Simulation summary

Formula	Space group	Theory	Computed smallest vertical gap minus fundamental gap at the TASK level [eV]
ramsdellite-type TiO2	-	TASK	0.08
Sr2AgSc2Ge2VO12	C2/c	TASK	0.04
LuCuO2	P63/mmc	TASK	0.03
chalcopyrite MgSnP2	-	TASK	0.11
YPaO4	I41/amd	TASK	0.12
Al2GeO5	Cmcm	TASK	0.00
Se6S2	P21/c	TASK	0.00
HgGa2Si6Se2	R-3m	TASK	0.40
HgCdI4	P-1	TASK	0.13
Zn4GeSiS4	R3m	TASK	0.22
CuGaAl4Se8	P-42m	TASK	0.06
NaCa2Lu2AsS4	C2/m	TASK	0.25
SrCaSe2	R-3m	TASK	0.76
Ti4Sn5O18	P321	TASK	0.05
ZnInF3	P63/mmc	TASK	0.00
Ca2ZrSnN4	R-3m	TASK	0.59
LiAgGa2S4	I-4	TASK	0.03
AgCdGaSiP2S2	P-421m	TASK	0.00
anatase-type SnO2	-	TASK	0.43
BaCdSiS4	Ama2	TASK	0.03
β-GeS2	P21/c	TASK	0.00
HfSeS	P3m1	TASK	0.84
Cd3Ga2Si2As2P2S4	Pc	TASK	0.00
LiGaAl2O5	Ima2	TASK	0.00